{"compound": "Ru(10-10) with O at the transition state for inward diffusion", "system": "the most weakly bound atom of an adsorbed layer of 10.1 O atoms/nm² (7 per cell), with the others left on the surface, between its most stable site up to 2.15 Å deep and that 2.15 to 4.3 Å deep", "method": "rev-vdW-DF2", "remark": "the saddle leads to a state with another adatom moved", "vertical offset of O above the highest atoms of the clean substrate [Å]": -2.10, "closest oxygen–ruthenium contact distance [Å]": 1.84, "shortest distance from this oxygen atom to another oxygen atom of the layer [Å]": 3.48, "Bader effective charge of O [e]": -0.91}
{"compound": "supported Ti4 cluster on low-cristobalite SiO2(101) covered with OSiMe3 at 2.4 groups/nm² and OH at 2.4 groups/nm²", "system": "lowest heaped or upright form", "method": "r²SCAN+rVV10", "remark": "may include a change of the surface itself; an atom lies within the surface", "minimum Ti-Ti interatomic distance in the cluster [Å]": 2.09, "min. distance to a surface oxygen atom [Å]": 2.10, "Bader charge transfer from the cluster to the support (positive when the cluster loses electrons) [e]": 2.44, "net Hirshfeld spin moment of the cluster [μ_B]": 1.7, "cluster–support adhesion energy, E_adh (gas-phase cluster fixed in the adsorbed geometry as reference, positive for binding) [eV]": 3.66}
{"compound": "fluorinated monoclinic HfO2(-111), with 18.3 F per nm²", "system": "etch step *HfF4 + HF(g) → *HfF4-F + H (on 1 O) (HF splitting its H-F bond), at a site where one Hf atom starts bonded to O at 1.96, O at 1.98, O at 2.22, F at 2.01, F at 2.05, F at 2.14, F at 2.34 Å, 1.31 nm² cell", "method": "r²SCAN+rVV10", "remark": "not checked against measurements; the surface is metastable, as it has a lower form", "pre-reaction adsorption energy, negative for a bound state [eV]": -0.82, "reaction energy ΔE_r from the isolated reactants to the product [eV]": 0.43}
{"compound": "uncovered (111) face of iridium", "system": "C atom (bonded to 3 H and C; one of 4 alike) of intact adsorbed SiH2(NEt2)2, coverage 0.63 per nm²", "method": "r²SCAN+rVV10", "remark": "at best metastable, as a reacted form is lower", "carbon–hydrogen bond length [Å]": 1.09, "length of the C–C bond [Å]": 1.52, "height relative to the topmost heavy atom of the surface before adsorption [Å]": 3.6}
{"compound": "NH2/NH-terminated β-Si3N4(10-10) (4.5 NH2/nm², 4.5 NH/nm²)", "system": "etch step (*N)3Si(NH2) + HF(g) → (*N)2SiF(NH2) + *NH (HF breaking the Si-N back bond), 1.32 nm² cell", "method": "r²SCAN+rVV10", "Si-F distance at the transition state (a bond that the reaction forms) [Å]": 2.32, "N-H distance at the transition state (a bond that the reaction forms) [Å]": 1.09, "fluorine–hydrogen separation in the transition state for the bond that breaks [Å]": 1.44, "silicon–nitrogen separation in the transition state for the bond that breaks [Å]": 1.98, "lower bound on the magnitude of the TS imaginary frequency [cm-1]": 227}
{"compound": "reaction Rh(acac)(cod)* → Rh(cod)* + acac* on Rh(211)", "system": "acac: acetylacetonate, cod: 1,5-cyclooctadiene", "method": "harmonic transition-state theory on optB88-vdW//rev-vdW-DF2", "remark": "the same calculation in rev-vdW-DF2 missed its lab check on barriers; the barrier may be too low, as DFT didn't follow the whole path", "log10 of the forward rate constant in s⁻¹ at 300 °C": 10.4, "log10 of the forward rate constant in s⁻¹ at 400 °C": 10.7, "log10 of the reverse rate constant in s⁻¹ at 300 °C, per site at unit coverages": 2.5}
{"compound": "gaseous PCl2(NiPr2)", "system": "name: dichloro(diisopropylamino)phosphine", "method": "binary-encounter-Bethe (BEB) theory on Hartree-Fock orbitals with an ωB97M-V threshold", "remark": "not checked against measurements", "total ionisation cross section σ_ion for 70 eV electrons [Å²]": 26.4, "total ionisation cross section σ_ion for 100 eV electrons [Å²]": 25.7, "total ionisation cross section σ_ion for 200 eV electrons [Å²]": 20.3, "total ionisation cross section σ_ion for 500 eV electrons [Å²]": 11.8, "total ionisation cross section σ_ion for 1000 eV electrons [Å²]": 7.13}
{"compound": "h-BN", "space_group": "P63/mmc", "system": "B on N's site next to O on N's site, at the measured lattice, charge 0, spin 1/2, about C1 symmetry, nucleus: N with 3 B at 1.44 to 1.45 Å, 3.27 Å from the atom with the most spin, the higher in isotropic coupling's size of 2 such", "method": "DD-PBE0 on HSE06 geometries", "isotropic part of the nitrogen-14 hyperfine tensor [MHz]": 4.11, "¹⁴N dipolar HFCC A_dip (A∥ = A_iso + 2A_dip) [MHz]": 1.03, "C_Q(¹⁴N) [MHz]": -0.13, "spin-up minus spin-down electron count in the atom's Voronoi cell [electrons]": 0.021}
{"compound": "AlSb (F-43m) with Si on 6.25% of the Al sites (1.1×10²¹ cm⁻³)", "system": "periodic array of neutral dopants, at the undoped r2SCAN+rVV10 lattice, no spin-orbit coupling", "method": "LAK on r²SCAN geometries", "remark": "not checked against measurements; its carriers are neither clearly free nor bound", "supercell magnetic moment per dopant atom [μ_B]": 0.59, "spin magnetic moment at the Si site [μ_B]": 0.07, "spin moment on the atoms adjacent to Si [μ_B]": 0.16}
{"compound": "gas-phase reaction CoCp2 + Si(OCH3)(OSiH3)3 → Co(CH3O)Cp + Si(OSiH3)3(cyclo[CHCHCHCHCH])", "system": "second reactant: a molecular model of a methoxy group; surface modeled: silica", "method": "PBE0-D3(BJ)//ωB97X-D3(BJ)", "remark": "not checked against measurements; the saddle lies below the separated products; another of the model's groups binds in the highest saddle, which may lie too low", "ΔH‡ for the quartet channel at T = 298 K referenced to the isolated reactants [kJ/mol]": 111.7}
{"compound": "nitrogen-doped diamond (Fd-3m, 3.12% of C sites substituted, 5.5×10²¹ cm⁻³)", "system": "periodic array of neutral dopants, at the undoped r2SCAN lattice, site symmetry 3m, no spin-orbit coupling", "method": "LAK on r²SCAN geometries", "remark": "not checked against measurements", "doping-induced energy shift of the lowest sublevel of the split minority-spin conduction band minimum [eV]": -0.530, "share of the minority-spin CBM spectral weight carried by the lowest split level [%]": 61, "shift of the second-lowest minority-spin CBM-derived level upon doping [eV]": 0.318, "spectral weight of the 2nd-lowest sublevel of the split CB edge for minority spin [%]": 27}
{"compound": "ordinary near-interface O atom in the a-SiO2/β-Ga2O3(-201) system", "system": "0.4 Å into the amorphous SiO2 from interface 1, total charge +1, reaction: O-H → H on another O, sought towards the channel's middle", "method": "r2SCAN meta-GGA", "remark": "one path at one site in one model; the reactants have a lower arrangement; not checked against measurements", "E_a (forward) [eV]": 1.13, "ΔE_rxn [eV]": 0.72}
{"compound": "a single Ta adatom on Mo(110), with half a layer of O in threefold hollows (2×1)", "system": "including any reaction with the surface", "method": "r²SCAN+rVV10", "remark": "this method missed its lab check; it reacts with the surface, and a lower structure may well be missing", "E_bind vs. free atom (> 0 if bound) [eV]": 6.89}
{"compound": "the reaction Si2H6* → 2 SiH3* on Si-terminated NbSi2(10-12) precovered with 6.5 Br per nm²", "system": "1.53 nm² cell", "method": "RPBE//rev-vdW-DF2", "remark": "the surface itself rearranges; the layer rearranges into a higher form than its reference, and a lower one may exist; only an estimate, as no saddle converged", "reverse barrier height, E_b,rev, from products at infinite separation on the surface [eV]": 1.80, "E_a,app (from the gas-phase reactant) [eV]": 2.69}
{"compound": "ordered Ga0.25Al0.75P", "space_group": "P-43m", "system": "interstitial W atom, an ordered alloy", "method": "DD-RSH-CAM", "remark": "a lower state may be missing; this method missed its lab check on levels", "PL FWHM (300 K, hole capture, initial charge 0) [eV]": 0.23}
{"compound": "MgO", "space_group": "Fm-3m", "system": "interstitial H, net spin 0 μB at charge +1 and 1 μB at charge 0", "method": "r²SCAN + one-dimensional multiphonon theory with HSE06 coupling", "remark": "one charge is never the lowest (negative U); one vibration describes it poorly; from an extrapolated curve; other routes probably dominate; such values missed their lab check badly, and real capture can be far faster", "direct MPE electron capture cross section at room temperature (initial charge +1) [cm²]": 3.3e-18}
{"compound": "H/Si(100)-(2×1) with one H at each end of every dimer", "system": "reaction Si-H* + Al(iBu)3 → Si-Al(iBu)2* + isobutane (ligand exchange on a hydrogen-ended surface), 1.18 nm² cell", "method": "transition-state theory on HSE06-D3(BJ)//r²SCAN+rVV10 with a ωB97M-V cluster correction", "remark": "not checked against measurements; crowded by its periodic images", "log10 of the rate constant (s⁻¹) for reaction from the adsorbed state at 100 °C": -4.2, "log10 of the rate constant (s⁻¹) for reaction from the adsorbed state at 200 °C": -0.6, "log10 of the rate constant (s⁻¹) for reaction from the adsorbed state at 300 °C": 1.7, "log10 of the rate constant (s⁻¹) for reaction from the adsorbed state at 400 °C": 3.4}
{"compound": "SiH2Cl adsorbed on Co/Si-terminated CoSi(100) precovered with 1.9 (Cp) per nm²", "system": "1.56 nm² cell", "method": "r²SCAN+rVV10//rev-vdW-DF2", "remark": "the same calculation in rev-vdW-DF2 missed its lab check on clean surfaces; the slab's lower magnetic state isn't used", "formation energy relative to SiH4(g), HCl(g) and H2(g) [eV]": -2.54}
{"compound": "amorphous oxide of Ga and Zn in the atomic ratio 1:1", "system": "Zn atom (neighbours O at 1.91, 1.92, 2.11 and 2.11 Å; nearest metal Ga at 2.77 Å), defect-free, quenched sample 4", "method": "r2SCAN meta-GGA", "remark": "not checked against measurements; a learned potential made the glass", "Zn 1s binding energy shift in the initial-state approximation, relative to the Zn mean in the pristine film [eV]": 1.06}
{"compound": "fivefold site of ScF3(100)", "system": "reaction Sc* + F* + H2O(g) → Sc(OH)* + HF(g) at a top Sc atom (originally bonded to 5 F), 1.62 nm² cell", "method": "rev-vdW-DF2//r²SCAN+rVV10", "remark": "not checked against measurements; includes a rearrangement of the surface", "ligand-uptake reaction energy [eV]": 0.47}
{"compound": "2H-WSe2", "system": "substitutional Mo on the W site complexed with substitutional P on the Se site, 2H polytype, at the measured lattice, charge -1, Cs symmetry", "method": "HSE06 hybrid DFT", "mean P–W distance (defect P to 2 W neighbours) [Å]": 2.428}
{"compound": "interstitial B at the Σ5 (310)[001] symmetric tilt grain boundary in CsCl-type NiAl", "system": "one B atom per 0.52 nm² of boundary, pulled along its normal at 0 K with the lateral lattice held, 112-site bicrystal 5.7 Å across at its narrowest with boundaries 13 Å apart, strain counted from the clean bicrystal's length", "method": "r2SCAN meta-GGA", "interatomic distance of the Ni-Ni pair the load elongates most, at 0% strain [Å]": 2.73, "radius of the largest empty sphere between nuclei at 0% strain [Å]": 2.1}
{"compound": "heavily Bi-doped In2O3 (Ia-3) with 3.12% substitution on the In sublattice (9.5×10²⁰ cm⁻³)", "system": "periodic array of neutral dopants, site beside 6 O, at the undoped r2SCAN lattice, site symmetry -3, no spin-orbit coupling", "method": "r2SCAN meta-GGA", "remark": "not checked against measurements; another form is close in energy, and other methods may prefer it", "shift of the valence band maximum on doping, referenced to the host atomic cores [eV]": -0.026, "spectral weight retained by the valence band edge [%]": 97, "bismuth character of the valence band edge [%]": 0.2}
{"compound": "amorphous multicomponent oxide with In, Ga and Zn cations in a mole ratio of 2:3:1", "system": "O atom (bonded to 1 In and 2 Ga; 3.99 Å from the defect) at an O vacancy holding two H (charge +2; as one H on metal and a hydroxyl; the missing O was bonded to 1 In and 2 Ga; nearest metals Ga at 1.9 Å, In at 1.9 Å, Ga at 3.1 Å, Ga at 3.2 Å and Ga at 3.6 Å)", "method": "r2SCAN meta-GGA", "remark": "such values missed their lab check; a learned potential made the glass; includes a lasting rearrangement of the glass", "¹⁷O quadrupole coupling C_Q (eQV_zz/h) [MHz]": 5.01, "quadrupolar asymmetry parameter η_Q": 0.48}